First-principles data

RPBE gives platinum dialuminide (Fm-3m, #225) (fluorite-type structure, in compression along [110], other stresses relaxed) a true compressive stress at 0.8% compression of 0.83 GPa, a true compressive stress at 2% compression of 1.89 GPa, a true compressive stress at 4% compression of 2.85 GPa and a true compressive stress at 5% compression of 3.15 GPa.